{"compound": "Si(100)-(2×1), with one Br on each dimer atom", "system": "one impact of a neutral 50 eV Ar atom, incident along the normal, aimed at a point 0.1 Å from the highest Si atom, on a line that passes 0.77 Å from Br 2.1 Å above the top and 0.10 Å from Si at the top, slab at 0 K, depths below the host's highest atom, negative above it", "method": "r2SCAN molecular dynamics", "remark": "one trajectory, not a mean", "nearest-neighbor distance of the projectile at t = 24.8 fs [angstrom]": 1.73, "nearest-neighbor distance of the projectile at t = 31.5 fs [angstrom]": 2.17, "nearest-neighbor distance of the projectile at t = 56.5 fs [angstrom]": 2.63, "nearest-neighbor distance of the projectile at t = 83.8 fs [angstrom]": 2.71, "nearest-neighbor distance of the projectile at t = 118.8 fs [angstrom]": 2.78, "nearest-neighbor distance of the projectile at t = 148.8 fs [angstrom]": 4.06}
{"compound": "amorphous indium gallium oxide with an atomic In:Ga ratio of 1:2", "system": "Ga atom (bonded to 4 O; 3.19 Å from the defect) at an O vacancy holding two H (charge 0; as two H on metals; the missing O was bonded to 1 In and 2 Ga; nearest metals Ga at 2.0 Å, Ga at 2.2 Å, In at 2.3 Å, Ga at 2.8 Å and Ga at 3.5 Å)", "method": "HSE06 on r2SCAN geometries", "remark": "such values missed their lab check; a learned potential made the glass; the sign means little, as η is near 1", "⁷¹Ga C_Q [MHz]": 22.1}
{"compound": "monoclinic HfO2", "space_group": "P21/c", "system": "Sc on Hf's site next to Y on Hf's site, charge -1, spin 1/2, about C1 symmetry, nucleus: O with 1 Sc at 2.15 Å and 2 Hf at 2.17 to 2.22 Å, with the most spin", "method": "HSE06", "remark": "this charge is never the stable one", "oxygen-17 hyperfine interaction tensor eigenvalue closest to zero [MHz]": 75.7, "intermediate-magnitude principal value of the ¹⁷O hyperfine tensor [MHz]": 76.3, "principal component of A(¹⁷O) with the largest absolute value [MHz]": -285, "core-polarization contribution to the ¹⁷O isotropic hyperfine coupling constant [MHz]": 102}
{"compound": "reaction Rh(hfac)(CO)2* → Rh(CO)2* + hfac* on Rh(111) precovered with 7.6 H per nm²", "system": "1.57 nm² cell, hfac: hexafluoroacetylacetonate", "method": "harmonic transition-state theory on rev-vdW-DF2", "remark": "this method missed its lab check on clean surfaces' barriers; the barrier may be too high, as the path starts above the reactants' lowest state; may be too fast, as any rise to the separated fragments isn't counted", "log10 of the forward rate constant in s⁻¹ at 200 °C": 4.1, "log10 of the forward rate constant in s⁻¹ at 300 °C": 5.8, "log10 of the forward rate constant in s⁻¹ at 400 °C": 7.0, "log10 of the reactive sticking probability at 300 °C, assuming no blocking by the layer": 0.0}
{"compound": "amorphous gallium zinc oxide with an atomic Ga:Zn ratio of 1:1", "system": "O atom (bonded to 1 Ga and 3 Zn; 3.17 Å from the defect) at an O vacancy (charge 0; the missing O was bonded to 1 Ga and 2 Zn; nearest metals Ga at 1.4 Å, Zn at 1.5 Å, Zn at 1.8 Å, Ga at 3.3 Å and Ga at 3.4 Å)", "method": "r²SCAN", "remark": "not checked against measurements; a learned potential made the glass; with the core hole its sign may differ", "initial-state contribution to the O 1s binding energy shift from the average over O atoms in the defect-free film [eV]": 0.44, "initial-state oxygen 1s core-electron binding energy minus that of the same atom without the defect [eV]": -0.04}
{"compound": "amorphous mixed oxide of indium, gallium and zinc in the atomic proportions 3:1:1", "system": "O atom (bonded to 2 In and 1 Zn; 2.44 Å from the defect) at interstitial H (charge -1; as a hydroxyl; nearest metals In at 2.4 Å, In at 2.7 Å, In at 2.7 Å, In at 3.0 Å and Ga at 3.2 Å)", "method": "HSE06 on r2SCAN geometries", "remark": "such values missed their lab check; a learned potential made the glass; the structure isn't a minimum in HSE06; it may ionize in a larger cell; metals trap two of the electrons, and in HSE06 such forms are almost never as stable as charge +1; the sign means little, as η is near 1", "C_Q (e²qQ/h) of ¹⁷O [MHz]": -5.36}
{"compound": "interstitial Fe inside the layer in free-standing monolayer 1T-PtSe2", "method": "rev-vdW-DF2", "remark": "such values missed their lab check", "donor level (+/0) above E_v [eV]": 0.27, "donor ionization energy (+/0) [eV]": 1.03, "charge-state transition energy E(+1/0) on the absolute vacuum scale [eV]": -5.59, "acceptor ionization energy (0/-) [eV]": 1.14, "acceptor level (0/-) below E_c [eV]": 0.16, "charge-state transition energy E(0/-1) on the absolute vacuum scale [eV]": -4.72}
{"compound": "AlSb", "space_group": "F-43m", "system": "C on Sb's site at the Al core of the 30° Shockley partial, Burgers vector 1/6⟨112⟩, line along ⟨110⟩, glide plane (111), core structure: glide set, with its core atoms paired along the line, one defect per 17.5 Å of line", "method": "r²SCAN", "d_min(C–X) in bulk, X = any neighboring atom, charge state -1 [angstrom]": 2.04, "Löwdin charge of C in the bulk, charge state -1 [e]": -1.01}
{"compound": "unmodified MgO (100) surface", "system": "ordered monolayer of the carboxylic acid C7H6O2 (R-COOH → RCOO* + H*, R = phenyl, H* on a surface anion), 3.79 molecules per nm², 2 per cell", "method": "rev-vdW-DF2", "average number of bonds to the surface [per molecule]": 2, "mean bond length between adsorbate O and surface Mg [angstrom]": 2.06}
{"compound": "bare C54-TiSi2(001)", "system": "W atom (in Cl4W; bonded to 4 Cl, and to 2 Si and 2 Ti of the surface) of reacted WCl5 (split into Cl4W (on Si and Ti) and Cl (on Ti)), coverage 0.64 per nm²", "method": "r2SCAN ΔSCF on r2SCAN+rVV10 geometries", "remark": "not checked against measurements; the thin slab distorts; the surface is metastable, as it has a lower form; other products may be lower; about the mean of a spin-split line; less sure for a transition metal in a compound", "W 4f7/2 BE shift from W with 6 bonded F neighbors in WF6 vapor (WF of the adsorbate-free surface added) [eV]": -10.42, "W 4f7/2 binding-energy shift excluding final-state relaxation, with the pre-adsorption surface work function added (reference: W bonded to 6 F in gas-phase WF6) [eV]": -6.05, "final-state (FS) term of the W 4f7/2 CLS (ref. W bound to 6 F in WF6 gas, adsorbate-free surface WF added) [eV]": -4.37}
{"compound": "AlOF (amorphous)", "system": "ligand transfer F* + Hhfac → hfac* + HF, which hands hfac to a top Al atom (originally bonded to 4 F and 2 O), 1.39 nm² cell", "method": "r2SCAN+rVV10", "remark": "not checked against measurements; one site of one small amorphous model; the starting site has a lower form", "E_ads before reaction (negative = bound) [eV]": -1.55, "ΔE_r from isolated reactants to desorbed products [eV]": -0.13}
{"compound": "the reaction CH3CH(CH3)NCC* → CH3CH(CH3)N* + C2* on Co/Si-terminated CoSi2(110)", "method": "r2SCAN+rVV10//rev-vdW-DF2", "remark": "not checked against measurements", "reaction energy for separately adsorbed reactants and products [eV]": -0.57}